With LAK on r2SCAN geometries, we obtain for an O atom (bonded to 3 In; to 3 In and 1 Zn without the defect; 1.89 Å from the defect) at an O vacancy (charge +2; the missing O was bonded to 4 In; nearest metals In at 2.4 Å, In at 2.5 Å, In at 2.5 Å, In at 2.7 Å and Zn at 3.5 Å) in amorphous In-Zn-O with In:Zn = 2:1 (remark: such values missed their lab check; a learned potential made the glass; the sign means little, as η is near 1) a ¹⁷O quadrupolar coupling constant C_Q of -4.43 MHz.

Calculations on an O atom (bonded to 2 Ga; 3.91 Å from the defect) at an O vacancy holding one H (charge -1; as H on metal; the missing O was bonded to 1 In and 2 Ga; nearest metals Ga at 1.3 Å, Ga at 1.8 Å, In at 2.4 Å, Ga at 3.1 Å and Ga at 3.6 Å) in amorphous In-Ga-O with In:Ga = 1:5 with HSE06 on r2SCAN geometries (remark: such values missed their lab check; a learned potential made the glass; the structure isn't a minimum in HSE06; it may ionize in a larger cell; metals trap two of the electrons, and in HSE06 such forms are almost never as stable as charge +1) yield a ¹⁷O quadrupolar coupling constant C_Q of 5.45 MHz.